Calculated properties

magnesium lanthanum iridium silicide MgLa2Ir4Si3 in No. 21, Au incorporated on the Ir sublattice (site 2 of 3), 1 in 12 | DFT (PBEsol) | DOS within ~0.4 eV of EF 0.563 states/eV per atom
Mo3S3I in No. 148, Se incorporated on the I sublattice, 1 in 4 | DFT (PBEsol) | DOS within ~0.4 eV of EF 0.505 states/eV per atom
titanium manganese telluride Ti2MnTe6, neutral Te monovacancy (next to 1 Mn and 2 Ti) in a sheet, 27-atom cell | HLE17 | DOS within ~0.4 eV of EF 0.414 states/eV per atom | degree of spin polarisation around EF 59.37 % | total spin magnetic moment of the cell 12.71 μB | largest local spin magnetic moment μ_spin 3.880 μB
barium platinum palladium germanide Ba2Pt3PdGe4 in No. 115, neutral Pt monovacancy (4-fold site), 30-atom cell | revTPSS | DOS within ~0.4 eV of EF 0.551 states/eV per atom
Pd2In3 intermetallic in No. 164, Li incorporated on the In sublattice (6-fold site), 1 in 18 | HSE06 hybrid DFT (remark: doubtful) | DOS within ~0.4 eV of EF 0.237 states/eV per atom
Sr2CaNbO6 in P21/c | r2SCAN+rVV10 | DOS within ~0.4 eV of EF 0.963 states/eV per atom
Zr2Zn3In3 in Pmmm, Mo substituting for Zr, 1 in 8 | HSE06 hybrid DFT | DOS within ~0.4 eV of EF 0.239 states/eV per atom
Mg3Pd12Al in P4/mmm, neutral Mg vacancy (site 1 of 2), 32-atom cell | r2SCAN meta-GGA | DOS within ~0.4 eV of EF 0.818 states/eV per atom